First-principles data

| Compound | Symmetry | Theory | Bulk modulus [GPa] |
|---|---|---|---|
| Ba3SSe2 | P-3m1 | DFT-PBEsol | 42 |
| CdMg2Te4Zn | P3m1 | DFT-PBEsol | 40 |